the reaction 5 TiCpCl3(g) + 63/2 SiH2I2(g) → Ti5Si3(s) + 5 CpH(g) + 21 SiHI3(g) + 15/2 SiCl2(g) + 37/2 H2(g) by r²SCAN+rVV10//rev-vdW-DF2 (remark: this method missed its lab check, putting depositions too far uphill) => ΔE$_{elec}$ of reaction 19.51 eV, Δ$_r$G at 200 °C, p$_i$ = 1 bar for every gas 10.37 eV, Δ$_r$G at 300 °C, p$_i$ = 1 bar for every gas 8.65 eV, Δ$_r$G at 400 °C, p$_i$ = 1 bar for every gas 6.89 eV
a-In–Ga–Zn–O with cation ratio In:Ga:Zn = 3:1:1, O atom (bonded to 2 In and 1 Ga; 2.99 Å from the defect) at an O vacancy holding one H (charge +1; as H on metal; the missing O was bonded to 3 In; nearest metals In at 2.0 Å, In at 2.1 Å, In at 2.3 Å, Zn at 2.8 Å and Ga at 3.3 Å) by LAK on r²SCAN geometries (remark: such values missed their lab check; a learned potential made the glass; includes a lasting rearrangement of the glass) => C_Q(¹⁷O) 4.30 MHz
gallium nitride (GaN), B$_{\mathrm{i}}$ defect, charge +1, no free-carrier scattering, 1e20 defects/cm³ by PBEsol (partly with r²SCAN force constants) + T-matrix and Boltzmann transport (remark: the same calculation in r2SCAN missed its lab check on dopants that give free carriers; the defect's scattering is probably a little low) => mode-averaged phonon-defect scattering rate at ν = 1 THz 0.14 ns⁻¹, mode-averaged phonon-defect scattering rate at ν = 1.5 THz 0.84 ns⁻¹, mode-averaged phonon-defect scattering rate at ν = 2 THz 3.6 ns⁻¹, mode-averaged phonon-defect scattering rate at ν = 3 THz 53 ns⁻¹, mode-averaged phonon-defect scattering rate at ν = 4 THz 120 ns⁻¹, mode-averaged phonon-defect scattering rate at ν = 6 THz 52 ns⁻¹
second intermediate in the aqueous oxidation of the Ge-Si bond of GeH2F-SiH3 (a cluster model of SiGe) by HO2⁻, 3 further explicit waters, etchant at 1 mol/L, multistep oxidation; at this point: with the bond whole by B3LYP-D4/C-PCM => distance between the central Ge and the leaving Si 2.697 Å
a-SiO$_2$ bearing 4.1 Si–CH$_3$ groups per nm², one impact of a neutral 25 eV Xe atom, incident along the normal, aimed at a point 0.1 Å from the highest Si atom, on a line that passes 1.28 Å from H 1.7 Å above the top and 1.40 Å from C 0.8 Å above the top, slab at 0 K, depths below the host's highest atom, negative above it by r²SCAN molecular dynamics (remark: one trajectory, not a mean; a learned potential made the glass) => instantaneous depth of the bombarding particle 64.3 fs into the trajectory -1.29 Å, instantaneous depth of the bombarding particle 74.8 fs into the trajectory -0.98 Å, instantaneous depth of the bombarding particle 155.8 fs into the trajectory -0.52 Å, instantaneous depth of the bombarding particle 236.5 fs into the trajectory -0.96 Å, instantaneous depth of the bombarding particle 357.6 fs into the trajectory -2.36 Å, instantaneous depth of the bombarding particle 438.6 fs into the trajectory -3.40 Å
t-HfO$_2$ (112) slab in vacuum (P42/nmc, 8 cation layers), indexed on a 3.6 × 3.6 × 5.2 Å cell, with 1 HF taken up on each face per 36 Å² cell by HSE06 on r²SCAN+rVV10 geometries (remark: not checked against measurements; the bare film is only metastable; it may have no barrier to the lower form; sensitive to the arrangement of H; only metastable) => ionization potential change ΔI compared with the bare slab (bulk valence band top to vacuum level, both faces averaged) 2.63 eV
titanium tantalum nitride (TiTaN$_2$) (I4$_1$/amd), diffusion of interstitial Ge, an ordered alloy by DFT-r2SCAN => QTAIM charge of Ge in the ground-state configuration -0.59 e, Ge magnetic moment in the lowest-energy configuration 0 μB, ΔV$_{rel}$ (ground state) 26.4 Å3, shortest Ge-N distance in the lowest-energy state 1.82 Å
molybdenum phosphide (MoP) (P$\bar{6}$m2), Mg diffusion by exchange with a vacancy, on Mo's site, paired with a vacancy of Mo, rich limits set by the pure elements or spontaneous vacancies, ignoring other compounds by RPBE on r²SCAN geometries (remark: the same calculation in r2SCAN missed its lab check; a structure wasn't relaxed in its final electronic state; a saddle isn't fully relaxed; diffusion in real samples may be far faster) => activation energy of diffusion with equilibrium vacancies, Mo-rich 5.64 eV, activation energy of diffusion with equilibrium vacancies, P-rich 4.39 eV
amorphous InGaZnO4 of low density (5.53 g/cm³), Ga atom (bonded to 4 O; 3.26 Å from the defect) at interstitial H (charge +1; as a hydroxyl; nearest metals In at 2.7 Å, In at 2.8 Å, In at 3.0 Å, Ga at 3.2 Å and Ga at 3.3 Å) by LAK on r²SCAN geometries (remark: such values missed their lab check; a learned potential made the glass; includes a lasting rearrangement of the glass) => ⁷¹Ga quadrupole coupling constant (C_Q) 17.3 MHz
reaction Ru(EtCp)(dmpd)(g) + 13/3 HCHO(g) → Ru(s) + 7 C2H2(g) + 13/3 CO(g) + 22/3 H2(g), dmpd: 2,4-dimethylpentadienyl by ωB97M(2) with measured sublimation enthalpies (remark: the same calculation in ωB97M-V missed its lab check) => enthalpy change of the reaction at 298 K 16.17 eV
amorphous SiO_x network with stoichiometry x = 1.75 (represented by Si$_{40}$O$_{70}$), reaction Si-Si + HCl → Si-Cl + H-Si of one molecule with one Si-Si bond, at one 2.38 Å bond picked as typical, with the attacked Si bonded to 3 O and 1 Si, and the leaving Si to 3 O and 1 Si at angles of 107°, 108° and 118° to the bond by transition-state theory on r²SCAN+rVV10 (remark: not checked against measurements; the glass is a bond-switching model; other bonds change too; may be several orders of magnitude too high; no tunnelling or back reaction) => intrinsic rate constant at 25 °C with the molecule in place at the bond (log10 of the value in s⁻¹) -13.5, log10 of the reaction rate per bond in s⁻¹ at 25 °C, in equilibrium with the gas at 1 bar -19.5
Se-doped β-Ga$_2$O$_3$ (C2/m, 4.17% of Ga sites substituted, 1.6×10²¹ cm⁻³), periodic array of neutral dopants, site beside 4 O, at the undoped r2SCAN lattice, site symmetry m, no spin-orbit coupling by LAK on r²SCAN geometries (remark: not checked against measurements; another form is close in energy, and other methods may prefer it) => theoretical centre of gravity of the lowest minority-spin impurity band in the gap above the valence-band edge 1.06 eV, theoretical bottom of the lowest in-gap impurity band (minority spin) above the VBM 0.75 eV, theoretical top of the lowest impurity band in the minority-spin channel in the band gap, measured from the valence band maximum 1.15 eV, degree of occupation of the lowest minority-spin impurity band in the forbidden gap 100 %, percentage of the lowest minority-spin impurity band in the gap residing on Se 17 %, site-projected weight on the neighbors of Se (lowest in-gap impurity band, minority spin) 66 %
a-In–Ga–Zn–O with cation ratio In:Ga:Zn = 1:4:1, O atom (bonded to 1 In and 2 Ga; to 2 In and 2 Ga without the defect; 3.82 Å from the defect) at interstitial H (charge -1; as a hydroxyl; nearest metals Ga at 2.3 Å, Ga at 2.5 Å, Ga at 2.5 Å, Ga at 2.6 Å and Ga at 2.7 Å) by DFT-r2SCAN (remark: not checked against measurements; a learned potential made the glass; it may ionize in a larger cell; metals trap two of the electrons, and in HSE06 such forms are almost never as stable as charge +1; without the cell's charged background, about 0.2 eV higher per unit of positive charge; with the core hole its sign may differ) => O 1s binding energy shift without final-state effects, relative to the O average in the defect-free film 0.09 eV, initial-state O 1s core-level binding energy shift relative to the same atom in the defect-free structure -0.59 eV
a-In–Ga–Zn–O with cation ratio In:Ga:Zn = 10:1:1, In atom (bonded to 6 O at 2.06 to 2.49 Å), defect-free, quenched sample 7 by HSE06 on r²SCAN geometries (remark: such values missed their lab check, which had only other elements; a learned potential made the glass) => ¹¹⁵In NQCC (C_Q) -176 MHz
short-circuited Cr(001)/PbZr$_{0.5}$Ti$_{0.5}$O$_3$(001)/Cr(001) capacitor with a tetragonal P4mm film, 16 cation planes thick, ending in (Zr,Ti)O2 below and PbO above, ordered alloy, bcc Cr strained to fit the film, abrupt single-domain model, polarized toward the top interface by r²SCAN+rVV10 (remark: not checked against measurements; sensitive to spin) => out-of-plane electric field in the film (negative when opposite to the polarization) -0.5 MV/cm
gas-phase dissociative ionization e⁻ + Co(CO)2(NO)(NMe3) → Co(CO)2(NMe3) + NO⁺ + 2 e⁻ by B2GP-PLYP-D3(BJ)//ωB97X-D3(BJ) (remark: not checked against measurements; spin-contaminated) => thermodynamic energy threshold E$_{thr}$ at 0 K 11.54 eV
monolayer SnSe2 on a polar monolayer of CuBiP2Se6, √3×√3 on 1×1 cells, rotated by 30°, the polar layer strained to fit, the polar layer's dipole towards SnSe2, which lies on its side with the Cu by rev-vdW-DF2 (remark: not checked against measurements) => valence band edge referenced to the upper vacuum level -5.927 eV, E$_{CBM}$ − E$_{vac}$ (top side) -5.414 eV
surface reaction Ir(hfac)(CO)$_2$* -> Ir(CF$_3$C(O)CC(CF$_3$)O)(CO)$_2$* + H* over the (111) facet of Ir precovered with 11.2 Al per nm², 1.61 nm² cell, hfac: hexafluoroacetylacetonate by rev-vdW-DF2 (remark: this method missed its lab check on clean surfaces' barriers; the surface itself rearranges; it may split as it lands; the layer rearranges into a higher form than its reference, and a lower one may exist; the search may have missed a lower arrangement of the layer; only an estimate, as no saddle converged; further bonds break past the saddle) => transition-state energy relative to the adsorbed reactant 2.37 eV
a-In–Ga–Zn–O with cation ratio In:Ga:Zn = 2:1:3, O atom (neighbours Ga at 1.87 Å (which has 5 O), Zn at 1.97 Å (4 O), In at 2.18 Å (6 O), In at 2.49 Å (6 O)), defect-free, quenched sample 6, 1 eV broadening, energy scale calibrated to ZnO's measured peak by LAK with a full core hole on r²SCAN geometries (remark: not checked against measurements; a learned potential made the glass) => cross section at the 1st of 5 maxima in the O K-edge NEXAFS spectrum 0.77 Mb, maximum cross-section σ$_{max}$ of O K-edge absorption peak 2 of 5 0.70 Mb, peak absorption cross section σ$_{peak}$ at the oxygen K edge (3rd peak out of 5) 0.61 Mb, O K-edge XAS peak cross-section (peak 4 of 5) 0.57 Mb, O K-edge XAS peak cross-section (peak 5 of 5) 0.45 Mb
Zr$_3$Al intermetallic (Pm$\bar{3}$m), random substitution of aluminum by zirconium, 5.8 per 100 lattice sites, or 23% of the Al sites, atoms at rest, averaged over directions by PBEsol + Kubo-Greenwood => electrical resistivity in the T → 0 limit 75.6 μΩ cm, ratio of residual resistivity ρ$_0$ to defect content 13 μΩ cm per % of sites
3C-SiC (F-43m), interstitial Si, 3C polytype, charge +2, spin 1, about C3v symmetry, nucleus: C with 4 Si at 1.87 to 1.91 Å, 4.74 Å from the atom with the most spin, mean of 6 alike by DD-PBE0 on HSE06 geometries (remark: the ground state is unsure; the cell is far too small for this state) => isotropic HFCC for ¹³C 9.14 MHz, b(¹³C) (where A∥ = a + 2b) 0.05 MHz, local spin population from Voronoi analysis 0.005 electrons
O vacancy near the amorphous-Al$_2$O$_3$/bixbyite-In$_2$O$_3$(001) interface, 3.1 Å into the amorphous Al2O3 from interface 2, at a site bonded to 3 Al, Fermi level at the VBM of bixbyite In2O3, against O2 molecules by HISS (remark: one site in one model; not converged with the cell's size; a lower structure may be missing; not checked against measurements) => defect formation energy in charge state +2 -2.99 eV
ordered Hf$_{0.5}$Zr$_{0.5}$O$_2$ (Pc), (C$_{\mathrm{O}}$ + Ga$_{\mathrm{Hf}}$) complex, polar orthorhombic phase, Hf and Zr in alternate (001) planes, charge 0, spin 1/2, on the O site with 2 Hf and 1 Zr at a mean 2.11 Å, about C1 symmetry, nucleus: C with 1 O at 1.44 Å, 1 Ga at 1.90 Å and 1 Zr at 2.31 Å, part of the defect and with the most spin by DFT-HSE06 (remark: this charge is never the stable one) => isotropic HFCC for ¹³C 92.5 MHz, b(¹³C) (where A∥ = a + 2b) 69.8 MHz, local spin population from Voronoi analysis 0.760 electrons, s contribution to the site's PAW-sphere spin magnetisation 0.026 electrons, integrated p spin density inside the atomic PAW sphere 0.376 electrons
the gas-phase protolysis MoOF4 + CH3CH(CH3)OH → MoO(CH3CH(CH3)O)F3 + HF by PW6B95-D3(BJ)//ωB97X-D3(BJ) (remark: the same calculation in ωB97M-V missed its lab check on activation energies) => ΔH‡(298 K) relative to separated reactants on the singlet surface 1.4 kJ/mol
Ga-vacancy defect near the interface of a pseudomorphically strained Al$_{0.25}$Ga$_{0.75}$N epilayer on GaN(0001), 3.6 Å into the GaN from interface 1, the Ga face, (0001), of GaN against Al0.25Ga0.75N, at a site bonded to 4 N by DFT-HSE06 (remark: one site in one model; the defect moves or rebonds away from this site; this method missed its lab check) => isotropic HFCC (14N) of the atom with the largest spin population, charge state +4 62.2 MHz
a-InGaO (In:Ga = 2:1), Ga atom (with a share of the trapped electrons; neighbours O at 1.85, 1.85 and 1.88 Å; nearest metal In at 2.64 Å; 2.77 Å from the defect) at interstitial H (charge -1; as a hydroxyl; nearest metals In at 2.5 Å, In at 2.7 Å, In at 2.7 Å, In at 2.7 Å and In at 2.8 Å) by r²SCAN ΔSCF (remark: not checked against measurements; a learned potential made the glass; metals trap two of the electrons, and in HSE06 such forms are almost never as stable as charge +1; includes a lasting rearrangement of the glass; without the cell's charged background, about 0.2 eV higher per unit of positive charge) => ΔE$_B$(Ga 2p) with respect to the pristine-film Ga average -0.23 eV
rhodium silicide (RhSi) (Pnma), Os diffusion by exchange with a vacancy, on Rh's site, paired with a vacancy of Rh, axes b < a < c by DFT-r2SCAN (remark: not checked against measurements) => binding energy of the solute–vacancy pair (positive values mean binding) 0.23 eV
single Zr-for-Si substitution 0.4 Å under the terminating Sc plane of ScSi(010), axes c < a < b by r²SCAN+rVV10 on rescaled rev-vdW-DF2 geometries (remark: the same calculation in rev-vdW-DF2 missed its lab check on pure metals; not fully relaxed) => formation energy of substitutional Zr on the Si site (referenced to the elemental solids) 3.21 eV
MgF$_2$ (110) surface, ligand transfer F* + BCl3 → Cl* + BFCl2, which hands Cl to a top Mg atom (originally bonded to 5 F; already with 1 Cl in place of as many F), 1.58 nm² cell by RPBE//r²SCAN+rVV10 (remark: not checked against measurements; the product has a lower form) => ΔE$_{rxn}$ (separated reactants → separated products) 0.68 eV, energy to desorb the gaseous product -0.11 eV
the gas-phase reaction Al(CH3CH(CH3)O)(CH3)2 + Si(OH)3(Si(OH)3) → Al(CH3CH(CH3)O)(Si(OH)3)(CH3) + Si(OH)3(CH3), second reactant: a molecular model of an oxygen vacancy, which is an Si-Si bond; surface modeled: silica by ωB97M-V//ωB97X-D3(BJ) (remark: not checked against measurements; another of the model's groups binds in the highest saddle, which may lie too low; a lower saddle may exist) => TS enthalpy at 298 K relative to separated reactants (singlet pathway, step 1 of 2) -1.0 kJ/mol
single Cs atom on freestanding 1T-TiS$_2$ monolayer with one S vacancy in the top S layer, where it lands from above by r²SCAN+rVV10 => Bader partial charge of cesium 0.89 e, site-projected moment of Cs (Hirshfeld scheme) 0.01 μB, N↑ − N↓ 3 μB, minimum Cs–S separation 3.74 Å, minimum Cs–Ti separation 4.11 Å
SnSSe (S-Sn-Se from the bottom) on SnSe$_2$ bilayer in AbC AbC stacking, sites lettered from the bottom, anions in capitals, strained to a common lattice by rev-vdW-DF2 (remark: not checked against measurements; sensitive to the choice of valence shells) => interlayer spacing d (between the facing atomic planes) 2.844 Å